Compound & Space group & System & Method & Remark & Result \\
\hline
C & Fd$\bar{3}$m & $\mathrm{Mg_{i}}$, neutral, defect concentration 1 × 10²⁰ cm⁻³ & HSE06 (partly with r2SCAN force constants) + T-matrix and Boltzmann transport & the same calculation in r2SCAN missed its lab check; from a small supercell, whose images affect the defect strongly & average defect scattering rate of 4 THz phonons from the force-constant difference alone 0.95 ns⁻¹; average defect scattering rate of 6 THz phonons from the force-constant difference alone 5.9 ns⁻¹; average defect scattering rate of 8 THz phonons from the force-constant difference alone 25 ns⁻¹; average defect scattering rate of 12 THz phonons from the force-constant difference alone 160 ns⁻¹; average defect scattering rate of 16 THz phonons from the force-constant difference alone 230 ns⁻¹; average defect scattering rate of 24 THz phonons from the force-constant difference alone 220 ns⁻¹ \\
AlN & - & $\mathrm{W_{i}}$, neutral, defect concentration 1 × 10²⁰ cm⁻³ & r2SCAN + T-matrix and Boltzmann transport & this method missed its lab check & average defect scattering rate of 2 THz phonons from the force-constant difference alone 0.21 ns⁻¹; average defect scattering rate of 3 THz phonons from the force-constant difference alone 1.2 ns⁻¹; average defect scattering rate of 4 THz phonons from the force-constant difference alone 4.5 ns⁻¹; average defect scattering rate of 6 THz phonons from the force-constant difference alone 110 ns⁻¹; average defect scattering rate of 8 THz phonons from the force-constant difference alone 180 ns⁻¹; average defect scattering rate of 12 THz phonons from the force-constant difference alone 270 ns⁻¹ \\